DFT results

DFT-HSE06 run on F on O's site in amorphous In-Ga-Zn oxide (In:Ga:Zn = 1:2:1) (remark: a learned potential made the glass; not checked against measurements; some of its traps are shallow in r2SCAN, and may ionise in a larger cell) finished: standard deviation of the (+1/-1) charge transition level over sites = 0.23 eV
r²SCAN+rVV10 run on NH₂/NH-terminated β-Si₃N₄(0001) (6.0 NH₂/nm², 6.0 NH/nm²), etch step (*N)2(*NH)Si(OCH3) + H2O(g) → (*N)2Si(OCH3)(OH)···*NH2 (H2O adding across the Si-N back bond (to *NH)), supercell cross-section 1.50 nm² finished: final-state length of the newly formed Si–O bond = 1.73 angstrom, final-state length of the newly formed N–H bond = 1.03 angstrom
DFT (LDA) run on TiO₂ (rutile), (110) film strained 50% of the way to the lattice of RhO2, space group Cmm2, the ideal rutile cell's axes a ≤ b (remark: not checked against measurements; functionals disagree on how polar it is; its symmetry isn't settled; undoped rutile TiO2 comes out much too soft) finished: site-averaged Ti polar displacement δa = 0.000 angstrom, mean Ti polar displacement along the b axis = 0.000 angstrom, average polar displacement of Ti along c = 0.007 angstrom
LDA on r²SCAN+rVV10 geometries run on a free-standing (111) film of 5 cation layers cut from polar orthorhombic (Pca21) ZrO2, polar axis c, with 1 × (O replaced by N on the positive face and H⁺ added on the negative face) per 46 Å² cell (remark: not checked against measurements; sensitive to the arrangement of H) finished: difference in vacuum energy level, positively poled face minus negatively poled face = 0.42 eV
DFT-HSE06 run on wurtzite GaN in P63mc, Fe on Ga's site, charge 0, spin 5/2, about C3v symmetry, nucleus: N with 3 Ga at 1.94 to 1.95 Å and 1 Fe at 1.96 Å, 1.96 Å from the atom with the most spin, mean of 3 alike finished: principal component of A(¹⁴N) with the smallest absolute value = 3.69 MHz, nitrogen-14 hyperfine interaction tensor eigenvalue with the middle absolute value = 3.83 MHz, largest-magnitude principal value of the ¹⁴N hyperfine tensor = 6.75 MHz, core-polarization contribution to the ¹⁴N isotropic hyperfine coupling constant = -1.53 MHz
HSE06 ΔSCF on r²SCAN geometries run on amorphous In-Ga-Zn oxide (In:Ga:Zn = 1:3:6), In atom (with a share of the trapped electrons; neighbours O at 2.19, 2.19, 2.25, 2.25 and 2.28 Å; nearest metal Zn at 3.01 Å; 3.05 Å from the defect) at interstitial H (charge -1; as a hydroxyl; nearest metals Ga at 2.3 Å, Zn at 2.4 Å, Zn at 2.7 Å, Zn at 2.8 Å and In at 3.0 Å) (remark: not checked against measurements; a learned potential made the glass; metals trap two of the electrons, and in HSE06 such forms are almost never as stable as charge +1; without the cell's charged background, about 0.2 eV higher per unit of positive charge) finished: In 3d core-level shift (CLS) from the mean In binding energy in the pristine film = -0.44 eV
r²SCAN-D4//ωB97X-D3(BJ) run on gaseous IrFCl3⁻, triplet, anion of: trichlorofluoroiridium (remark: the singlet is spin-contaminated, so the true gap is probably about twice this) finished: ΔE_elec(singlet − triplet) = 0.24 eV
r²SCAN+rVV10 run on hydroxylated α-Al₂O₃(0001) with 15.3 bridging OH/nm², reaction O-H* + O-Hf(OH)3* → (O)2Hf(OH)2* + H2O (condensation; following O-H* + HfCl4 → O-HfCl3* + HCl and then O-HfCl3* + H2O → O-HfCl2(OH)* + HCl and then O-HfCl2(OH)* + H2O → O-HfCl(OH)2* + HCl and then O-HfCl(OH)2* + H2O → O-Hf(OH)3* + HCl; the grafted Hf is bonded to one O and two OH of the surface), periodic surface cell, 1.37 nm² finished: zero-point correction to the activation barrier = -0.11 eV, ZPE contribution to the reaction energy, taken to the separated products = -0.10 eV
RPBE on r²SCAN geometries run on tungsten disilicide in I4/mmm, #139, Ag on the W site (AgW), chemical-potential range limited by precipitation of the pure elements or by vacancies forming spontaneously, without other compounds as competing phases (remark: not checked against measurements; may not be converged with the cell's size) finished: solution energy of Ag under W-rich conditions, relative to bulk Ag = 3.78 eV, solution energy of Ag under Si-rich conditions, relative to bulk Ag = 2.87 eV
HSE06 on r²SCAN geometries run on silicon in Fd-3m, #227, Si-site Pb impurity at the 90-degree Shockley partial dislocation, Burgers vector 1/6⟨112⟩, line along ⟨110⟩, glide plane (111), core structure: glide set, with the double-period reconstruction, one defect per 15.4 Å of line (remark: not checked against measurements) finished: lowest-formation-energy charge state in the dislocation core, EF at midgap = 0.00 e, most stable charge state in the bulk with the Fermi level at mid-gap = 0.00 e
rev-vdW-DF2 with HSE06 band edges run on tungstenite (tungsten disulfide) in P6₃/mmc, #194, Li in an interstitial position (Liᵢ), using elemental reference phases for the atomic chemical potentials (remark: a lower state may be missing; not checked against measurements) finished: defect formation energy E^f for a mid-gap Fermi level = -0.77 eV, favored charge state for the Fermi level at the gap center = 1 e
RPBE//rev-vdW-DF2 run on SiH₂CH₃* → SiHCH₃* + H* on the Si-terminated Mo₃Si(110) surface (remark: the top lies below the separated reactants or products) finished: barrier height from the adsorbed reactant to the transition state = 0.09 eV